Crystal & System & Method & Remark & Reaction energy of the ligand's uptake [eV] \\
\hline
(100)-oriented HfF₄ surface & reaction HfH2* + F* + SiH4(g) → HfH3* + SiH3F(g) at a top Hf atom (originally bonded to 6 F), 1.52 nm² cell & r2SCAN+rVV10 & not checked against measurements & 1.10 \\
fluorinated m-HfO₂(-111), F areal density 18.3 × 10¹⁴ cm⁻² & reaction HfBr2* + F* + SiBr4(g) → HfBr3* + SiFBr3(g) at a top Hf atom (originally bonded to already come out onto the surface, 6.3 Å from its site, and has 6 F), in a rebuilt form of the surface, 1.31 nm² cell & HSE06-D3(BJ)//r2SCAN+rVV10 & not checked against measurements; the surface has many rebuilt forms, and lower ones may exist; the surface is metastable, as it has a lower form & -0.28 \\
fluorinated wurtzite ZnO(10-10), with 11.9 F per nm² & reaction ZnCl* + F* + HCl(g) → ZnCl2* + HF(g) at a top Zn atom (originally bonded to 4 F and 1 O), 1.34 nm² cell & ωB97M-V//r2SCAN+rVV10 & not checked against measurements; a state may be metastable; the surface is metastable, as it has a lower form & -0.44 \\
clean monoclinic HfO₂(-111) surface & reaction Hf* + iPrOH(g) → Hf(OiPr)* + H* (on O) at a top Hf atom (originally bonded to 6 O), 1.31 nm² cell & rev-vdW-DF2//r2SCAN+rVV10 & not checked against measurements & -1.69 \\
GaF3(01-12) at its sixfold site & reaction GaCl* + F* + HCl(g) → GaCl2* + HF(g) at a top Ga atom (originally bonded to 6 F), 2.01 nm² cell & rev-vdW-DF2//r2SCAN+rVV10 & not checked against measurements; a state may be metastable & 0.14 \\
fluorinated α-Al₂O₃ (0001) surface with an F coverage of 15.3 nm⁻² & reaction Al(Me2amd)2* + F* + H(Me2amd)(g) → Al(Me2amd)3* + HF(g) (Me2amd = N,N'-dimethylacetamidinate) at a top Al atom (originally bonded to 3 O and 3 F), 1.37 nm² cell & RPBE//r2SCAN+rVV10 & not checked against measurements; a state may be metastable & 1.74 \\
β-phase ZrF₄(100) with a single added ZrF₄ unit & reaction Zr* + F* + Hhfac(g) → Zr(hfac)* + HF(g) at the added Zr atom (originally bonded to 6 F), 1.54 nm² cell & rev-vdW-DF2//r2SCAN+rVV10 & not checked against measurements & -0.37 \\
MgF2(110) & reaction Mg(NH3)* + NH3(g) → Mg(NH3)2* at a top Mg atom (originally bonded to 5 F), 1.58 nm² cell & rev-vdW-DF2//r2SCAN+rVV10 & not checked against measurements; a state may be metastable & -0.08 \\
five-coordinate site of ScF₃(100) & reaction Sc* + F* + HNMe2(g) → Sc(NMe2)* + HF(g) at a top Sc atom (originally bonded to 5 F), 1.62 nm² cell & rev-vdW-DF2//r2SCAN+rVV10 & not checked against measurements; a state may be metastable & 1.16 \\
fluorinated anatase TiO2(101), with 10.3 F per nm² & reaction Ti(CH3)3* + F* + CH4(g) → Ti(CH3)4* + HF(g) at a top Ti atom (originally bonded to 4 O and 2 F), 1.16 nm² cell & rev-vdW-DF2//r2SCAN+rVV10 & not checked against measurements; a state may be metastable & 2.36 \\
(01-12)-oriented InF₃ surface & reaction In* + F* + HCl(g) → InCl* + HF(g) at a top In atom (originally bonded to 6 F), 1.17 nm² cell & r2SCAN+rVV10 & not checked against measurements & -0.31 \\
amorphous HfOF₂ & reaction HfCl3* + F* + HCl(g) → HfCl4* + HF(g) at a top Hf atom (originally bonded to 6 F), 1.39 nm² cell & ωB97M-V//r2SCAN+rVV10 & not checked against measurements; a state may be metastable; one site of one small amorphous model & 0.61 \\
(0001)-oriented LaF₃ surface & reaction La* + NMe3(g) → La(NMe3)* at a top La atom (originally bonded to 9 F), 1.33 nm² cell & ωB97M-V//r2SCAN+rVV10 & not checked against measurements & -1.02 \\
clean (100) surface of MgO & reaction Mg(tfac)* + Htfac(g) → Mg(tfac)2* + H* (on O) (tfac = trifluoroacetylacetonate) at a top Mg atom (originally bonded to 5 O), 1.41 nm² cell & rev-vdW-DF2//r2SCAN+rVV10 & not checked against measurements; a state may be metastable; crowded by its periodic images & -1.12 \\
YF3(010) & reaction Y* + F* + HNMe2(g) → Y(NMe2)* + HF(g) at a top Y atom (originally bonded to 8 F), 1.66 nm² cell & RPBE//r2SCAN+rVV10 & not checked against measurements & 2.02 \\
clean SnO₂(110) (rutile) & reaction Sn(tfac)* + Htfac(g) → Sn(tfac)2* + H* (on O) (tfac = trifluoroacetylacetonate) at a top Sn atom (originally bonded to 5 O), 1.29 nm² cell & r2SCAN+rVV10 & not checked against measurements; a state may be metastable; crowded by its periodic images; sensitive to the slab's thickness & -0.27 \\